Simulation summary

O at the Σ11 symmetric tilt grain boundary of bcc Mo with boundary plane (113) and tilt axis [1$\bar{1}$0], A = 0.99 nm² per solute by r²SCAN (remark: this method missed its lab check) -> lowest segregation energy, referenced to an interstitial site in bulk Mo (negative values favour segregation) -2.50 eV